Calculated properties

zinc-blende Si0.5Ge0.5 [F-43m, #216], C(Si)–V(Si) complex, an ordered alloy, charge -1, spin 1/2, about Cs symmetry, nucleus: Ge with 3 Si at 2.42 to 2.45 Å, 3.38 Å from the atom with the most spin | PBEsol on HSE06 geometries (remark: the ground state is unsure; may be spin-contaminated; rough, as it's sensitive to the k-mesh; the isotropic part lacks core polarization) | isotropic ⁷³Ge hyperfine coupling a: -10.2 MHz | axial ⁷³Ge hyperfine coupling b (A∥ = a + 2b): -0.11 MHz
alpha-quartz silica, C(Si)–Ge(Si) complex, charge -1, spin 1/2, about C1 symmetry, nucleus: Ge with 4 O at 1.80 to 2.00 Å, part of the defect and with the most spin | PBEsol on HSE06 geometries (remark: this charge is never the stable one; the isotropic part lacks core polarization) | isotropic ⁷³Ge hyperfine coupling a: -833 MHz | axial ⁷³Ge hyperfine coupling b (A∥ = a + 2b): -9.65 MHz
wurtzite GaN [P63mc], Ge on Ga's site next to a vacancy of Ga, charge +1, spin 3/2, about C1 symmetry, nucleus: Ge with 4 N at 1.81 to 1.90 Å, part of the defect, 5.13 Å from the atom with the most spin | r2SCAN on HSE06 geometries (remark: the ground state is unsure; the isotropic part lacks core polarization) | isotropic ⁷³Ge hyperfine coupling a: 1.37 MHz | axial ⁷³Ge hyperfine coupling b (A∥ = a + 2b): -0.01 MHz
diamond-cubic germanium, B(Ge)–V(Ge) complex, at the measured lattice, charge 0, spin 1/2, about Cs symmetry, nucleus: Ge with 4 Ge at 2.45 to 2.48 Å, 5.95 Å from the atom with the most spin, mean of 2 alike | HSE06 (remark: sensitive to the k-mesh; rough, as it's sensitive to the k-mesh; the isotropic part lacks core polarization) | isotropic ⁷³Ge hyperfine coupling a: -17.7 MHz | axial ⁷³Ge hyperfine coupling b (A∥ = a + 2b): -1.36 MHz